According to HSE06 hybrid DFT, a Sb-for-Ge substitution (Sb_Ge) in La3CuGeS7 (No. 173) has a transition level ε(+/0) measured from the VBM of 1.75 eV, a donor ionization energy (+/0) of 0.96 eV, an acceptor ionization energy (0/−) of 1.84 eV and a transition level ε(0/−) measured down from the CBM of 0.87 eV.